bare Rh(111), O atom (in Cl2MoO; bonded to Mo, and to Rh of the surface) of reacted MoOCl4 (split into Cl2MoO (on Rh) and 2 × Cl (on Rh)), coverage 1.01 per nm²
functional: r2SCAN+rVV10
remark: other products may be lower
O–Mo bond length: 1.74 Å
d(O–Rh_surf): 2.13 Å
vertical offset Δz from the highest non-H atom of the pre-adsorption surface: 2.2 Å